Formula	Space group	Case	Functional	Result
Co$_4$FeZr	#216	(001) in-plane biaxial strain of -1.2%	GGA-PBEsol	strain-induced change in total energy 3.563 meV atom⁻¹; mean in-plane stress σ$_∥$ (positive = tensile) -3.727 GPa
Sr2NiO2Cl2	I4/mmm	spins alternating (110) planes	GGA-PBEsol	magnetic moment per atom 0.00 Bohr magnetons per atom
PtTi$_3$	#221	-	rMS-RPBEl	ΔH$_f$ -0.54 eV per atom
SnGeSi8	Imm2	-	PET-MAD-S 1.6 (machine-learned potential)	atomic volume 21.7 Å3/atom